First-principles data

Formula, System, Functional, Remark, Molecular adsorption energy (negative if bound) [eV]
amorphous Al2O3 surface with an OH density of 7.2 nm⁻², "isopropoxodimethylaluminium adsorbed on a full inhibitor layer of (dimethylamino)trimethylsilane (bound by SiMe3(NMe2) + H* → SiC3H9* + C2H7N; 2.7 per nm²), less one molecule per cell,, lateral cell area: 1.11 nm²", HSE06-D3(BJ)//r²SCAN+rVV10, not checked against measurements; one patch of a glass that a learned potential made; the slab has a lower form, -2.41
clean TiN(100), "(2,4-dimethylpentadienyl)(ethylcyclopentadienyl)ruthenium adsorbed on a full inhibitor layer of butanethiol (bound by BuSH → C4H9S* + ½ H2; 5.6 per nm²), less one molecule per cell,, lateral cell area: 1.78 nm²", r²SCAN+rVV10, not checked against measurements; its electronic state is in doubt; the reference layer relaxed to a lower form, -0.59
clean (0001) facet of Ru, "tricarbonyl(trimethylenemethane)ruthenium adsorbed on a full inhibitor layer of thiophene (bound by thiophene → C4H4S*; 2.5 per nm²), less one molecule per cell,, lateral cell area: 1.57 nm²", r²SCAN+rVV10, not checked against measurements; it binds more strongly between the inhibitors, -0.85
amorphous SiO2 surface with an OH density of 4.1 nm⁻², "trimethylindium adsorbed on a full inhibitor layer of (dimethylamino)trimethylsilane (bound by SiMe3(NMe2) + H* → SiC3H9* + C2H7N; 2.8 per nm²), lateral cell area: 1.45 nm²", optB88-vdW//r²SCAN+rVV10, not checked against measurements; one patch of a glass that a learned potential made; the slab has a lower form, -0.74